crystal; space group; functional; mixing enthalpy with respect to F-43m CdS and F-43m ZnS [meV/atom]
ZnCdS2; P-4m2; Stillinger-Weber (force field); 18.29